Simulation summary

Formula & Symmetry & System & Functional & Result \\
\hline
Pb4TiGe3O12 & R-3m & - & DFT (r2SCAN) & net magnetic moment μ 0.00 μB per atom \\
Hg$_{3}$V$_{2}$O$_{6}$ & P2$_{1}$/c & - & HSE06 with spin-orbit coupling where it matters, at 300 K & m*$_{DOS}$,h (HSE06) 3.07 m₀ \\
In$_{3}$SnN$_{4}$ & P$\bar{4}$3m & - & DFT (r2SCAN) & enthalpy of formation 0.02 eV atom⁻¹ \\
Cu$_{6}$HgTi$_{2}$Se$_{8}$ & P$\bar{4}$m2 & - & hybrid DFT (HSE06) & calculated electronic band gap 1.27 eV \\
ScZr4Os5 & C2/m & (11-2) surface & DFT (r2SCAN) & work function φ 4.34 eV \\
MgPtGe & F$\bar{4}$3m & - & DFT (r2SCAN) & net magnetic moment μ 0.00 μB per atom \\
Cs$_{2}$Sb$_{3}$ & Fmmm & - & r²SCAN+rVV10 & volume per atom 47.1 Å³ per atom \\
Ta$_{6}$Nb$_{4}$O$_{7}$ & P4/mmm & - & DFT (r2SCAN) & calculated electronic band gap 0.00 eV \\